DFT results

Bi₂O₂Se (C2/c) / HISS+SOC / calculated band gap: 1.9 eV
Sc5Sb4Bi (Immm), neutral Sc vacancy (site 1 of 3), 30-atom cell, from the pure elements / r2SCAN / formation energy: 3.9 eV
La₅Pd₂Au (I4/mcm), neutral lanthanum monovacancy (14-fold site), periodic cell with 32 atoms / vdW-DF-cx / density of states within about 0.4 eV of the Fermi level: 1.197 states/eV per atom
Cr3Ge (Pm-3n), Sb substituting for Ge, 1 in 8 / LDA / density of states within about 0.4 eV of the Fermi level: 0.767 states/eV per atom
Zn2MgCdS3Se (Pm) / LDA (remark: doubtful) / hole mass (harmonic mean over directions): 0.611 m_e
Hf₂TaSe₆ (R3̄) / rev-vdW-DF2 / volume: 24 Å³ per atom
NiCuS4 (C2/c) / rVV10 / formation energy: -0.2 eV per atom
InAl₃P₄ (Cm), (010) surface plane, 5.9 Å thick film / LDA (remark: doubtful: it includes the strain energy of another functional's geometry) / surface energy: 1.0 J/m²